When ErFMoO<sub>4</sub> [P2<sub>1</sub>/c] is calculated with r2SCAN, the bulk modulus is 98 GPa. When CrMo<sub>8</sub>W<sub>2</sub> [C2/m] is calculated with r2SCAN, the bulk modulus is 257 GPa. When Y2AuO2 [I4/mmm] is calculated with r2SCAN, the bulk modulus is 93 GPa. We ran r2SCAN on B<sub>4</sub>MnTa [P6/mmm] and found that its bulk modulus is 202 GPa.